* cubic diamond (C), substitutional K dopant: HSE06 nearest-neighbor K-C distance (charge state +1) 1.83 Å, potassium displacement from the lattice site in the +1 charge state 0.41 Å, nearest-neighbor K-C distance (charge state 0) 1.76 Å, potassium displacement from the lattice site in the 0 charge state 0.56 Å, nearest-neighbor K-C distance (charge state -1) 1.74 Å, potassium displacement from the lattice site in the -1 charge state 0.54 Å